Computed values

hole-induced peroxide defect (self-trapped holes, net charge +2) in underdense amorphous InGaZnO4 (5.53 g/cm³), within a few Å of an O site at EV, initially d(O–Ga) = 1.82 Å, d(O–Zn) = 2.03 Å and d(O–In) = 2.05 Å | HSE06 hybrid DFT (remark: a learned potential made the glass; not checked against measurements, and a related check on crystals missed; one site in one model) | (0/2+) transition level below the conduction band: 1.53 eV | (0/2+) transition level above the valence band: 1.07 eV